Computed values

r2SCAN+rVV10 run on S2 Se2 Sn1 Te2 W2, nanosheet (remark: doubtful) finished: vacuum work function = 4.98 eV
r2SCAN+rVV10 run on VMo (space group Pm-3m), (110) surface, 8.6 Å film finished: vacuum work function = 4.74 eV
HSE06 run on LaPdCuSn2 (space group P4/nmm), (100) surface, 4.5 Å film finished: vacuum work function = 4.19 eV
r2SCAN+SOC run on (001) filled β-Mn-type Mo3Pd2N surface, 8.5 Å thick film finished: vacuum work function = 4.33 eV
r²SCAN run on HfPtAl (space group P-62m), (10-10) surface, 12.3 Å film finished: vacuum work function = 4.04 eV
HSE06 run on (100) Cu1 Ir2 Ta1 surface (space group I4/mmm, tetragonal), 5.9 Å thick film finished: vacuum work function = 4.74 eV
PBEsol run on NbWMo2C2 (space group P21), (001) surface, 12.1 Å film finished: vacuum work function = 3.98 eV
BEEF-vdW run on (001) Sn1 Ti2 surface (space group Cmcm, orthorhombic), 8.9 Å thick film finished: vacuum work function = 4.32 eV
PBEsol run on (110) Fe1 Ir1 Ru1 Si1 surface (space group F-43m, cubic), 8.3 Å thick film finished: vacuum work function = 5.03 eV
HSE06 run on Mg2InN, (11-20) film, about 8 Å thick (on the ordered crystal's own axes), with Tl for the outermost In finished: vacuum work function = 3.60 eV
PBEsol run on (11-20) Hf1 Ni1 P1 surface (space group P6_3/mmc, hexagonal), 3.7 Å thick film finished: vacuum work function = 4.28 eV
HSE06 run on (10-10) Cu2 Si1 surface (space group P-62m, hexagonal), 21.9 Å thick film finished: vacuum work function = 4.71 eV